Computed values

Q: What does the study of adsorption in BEEF-vdW (on RPBE's structures) give for the (010) surface of Mn5Fe2 [C2/c]?
A: The Bayesian error estimate σ for the adsorption energy of oxygen (BEEF-vdW) is 0.25 eV.

Q: What does the study of adsorption in BEEF-vdW (on RPBE's structures) give for a (1 0 1)-oriented ScRhSb surface [No. 62] (slab: large)?
A: The Bayesian error estimate σ for the adsorption energy of oxygen (BEEF-vdW) is 0.35 eV.

Task: estimate the the study of adsorption in BEEF-vdW (on RPBE's structures) result for the (111) surface of beta-MoB [Cmcm].
Answer: Bayesian error estimate σ for the adsorption energy of oxygen (BEEF-vdW) 0.17 eV, Bayesian error estimate σ for the adsorption energy of nitrogen (BEEF-vdW) 0.22 eV and BEEF-vdW ensemble uncertainty in the adsorption energy difference between N and O 0.15 eV

Q: What does the study of adsorption in BEEF-vdW (on RPBE's structures) give for a (1 3 1)-oriented ordered TiGe$_{0.5}$Si$_{1.5}$ surface [No. 20]?
A: The Bayesian error estimate σ for the adsorption energy of oxygen (BEEF-vdW) is 0.26 eV.

Q: What does the study of adsorption in BEEF-vdW (on RPBE's structures) give for the (110) surface of YAg2In [Fm-3m]?
A: The Bayesian error estimate σ for the adsorption energy of oxygen (BEEF-vdW) is 0.23 eV.

Q: What does the study of adsorption in BEEF-vdW (on RPBE's structures) give for the (-121) surface of ScTi9N9 [P-1]?
A: The Bayesian error estimate σ for the adsorption energy of oxygen (BEEF-vdW) is 0.45 eV.

Q: What does the study of adsorption in BEEF-vdW (on RPBE's structures) give for a (1 1 1)-oriented TaZn$_{3}$ surface [No. 221]?
A: The Bayesian error estimate σ for the adsorption energy of oxygen (BEEF-vdW) is 0.21 eV.

Q: What does the study of adsorption in BEEF-vdW (on RPBE's structures) give for the (100) surface of ZrSb [P213]?
A: The Bayesian error estimate σ for the adsorption energy of oxygen (BEEF-vdW) is 0.26 eV.

Task: estimate the the study of adsorption in BEEF-vdW (on RPBE's structures) result for a (1 1 2)-oriented D022 TaAl$_{3}$ surface.
Answer: Bayesian error estimate σ for the adsorption energy of oxygen (BEEF-vdW) 0.31 eV

Q: What does the study of adsorption in BEEF-vdW (on RPBE's structures) give for the (102) surface of MnFeCo2P2 [Pmc21]?
A: The Bayesian error estimate σ for the adsorption energy of oxygen (BEEF-vdW) is 0.27 eV.

Task: estimate the the study of adsorption in BEEF-vdW (on RPBE's structures) result for the (001) surface of Hf5Pt [P4/mmm].
Answer: Bayesian error estimate σ for the adsorption energy of oxygen (BEEF-vdW) 0.36 eV

Task: estimate the the study of adsorption in BEEF-vdW (on RPBE's structures) result for a (1 0 1)-oriented LiTi$_{4}$N$_{5}$ surface [No. 12].
Answer: Bayesian error estimate σ for the adsorption energy of oxygen (BEEF-vdW) 0.37 eV

Task: estimate the the study of adsorption in BEEF-vdW (on RPBE's structures) result for a (1 1 1)-oriented β-ZrSi surface [No. 63].
Answer: Bayesian error estimate σ for the adsorption energy of oxygen (BEEF-vdW) 0.28 eV

Task: estimate the the study of adsorption in BEEF-vdW (on RPBE's structures) result for a (01$\bar{1}$8)-oriented Ti$_{4}$CN$_{3}$ surface [No. 166].
Answer: Bayesian error estimate σ for the adsorption energy of oxygen (BEEF-vdW) 0.40 eV

Task: estimate the the study of adsorption in BEEF-vdW (on RPBE's structures) result for a (2 1 0)-oriented FeB-type TiSi surface [No. 62].
Answer: Bayesian error estimate σ for the adsorption energy of oxygen (BEEF-vdW) 0.28 eV

Task: estimate the the study of adsorption in BEEF-vdW (on RPBE's structures) result for the (0001) surface of hcp Co [P63/mmc].
Answer: Bayesian error estimate σ for the adsorption energy of oxygen (BEEF-vdW) 0.20 eV

Q: What does the study of adsorption in BEEF-vdW (on RPBE's structures) give for the (111) surface of L12 Fe3Pt [Pm-3m]?
A: The Bayesian error estimate σ for the adsorption energy of oxygen (BEEF-vdW) is 0.19 eV.

Q: What does the study of adsorption in BEEF-vdW (on RPBE's structures) give for a (10$\bar{1}$2)-oriented Mn$_{4}$FeGe$_{3}$ surface [No. 162] (slab: large)?
A: The Bayesian error estimate σ for the adsorption energy of oxygen (BEEF-vdW) is 0.24 eV.

Q: What does the study of adsorption in BEEF-vdW (on RPBE's structures) give for the (001) surface of Hf4PtAg [P4/mmm]?
A: The Bayesian error estimate σ for the adsorption energy of oxygen (BEEF-vdW) is 0.38 eV.

Task: estimate the the study of adsorption in BEEF-vdW (on RPBE's structures) result for a (1 0 1)-oriented SrAg surface [No. 62].
Answer: Bayesian error estimate σ for the adsorption energy of oxygen (BEEF-vdW) 0.55 eV, standard deviation σ$_{BEEF}$ of the binding energy of adsorbed OOH 0.40 eV and BEEF-vdW error estimate for the adsorption energy of O relative to that of OOH 0.29 eV

Task: estimate the the study of adsorption in BEEF-vdW (on RPBE's structures) result for a (0001)-oriented Zr$_{2}$AlN surface [No. 194] (slab: large).
Answer: Bayesian error estimate σ for the adsorption energy of oxygen (BEEF-vdW) 0.38 eV

Task: estimate the the study of adsorption in BEEF-vdW (on RPBE's structures) result for a (0 0 1)-oriented Ta$_{4}$BeB$_{3}$ surface [No. 38] (slab: large).
Answer: Bayesian error estimate σ for the adsorption energy of oxygen (BEEF-vdW) 0.18 eV

Task: estimate the the study of adsorption in BEEF-vdW (on RPBE's structures) result for a (0 1 0)-oriented Y$_{3}$Ge$_{4}$ surface [No. 63].
Answer: Bayesian error estimate σ for the adsorption energy of oxygen (BEEF-vdW) 0.43 eV

Task: estimate the the study of adsorption in BEEF-vdW (on RPBE's structures) result for a (1 1 0)-oriented YNi$_{4}$Si surface [No. 65].
Answer: Bayesian error estimate σ for the adsorption energy of oxygen (BEEF-vdW) 0.34 eV, Bayesian error estimate σ for the adsorption energy of carbon (BEEF-vdW) 0.33 eV and BEEF-vdW ensemble uncertainty in the adsorption energy difference between C and O 0.55 eV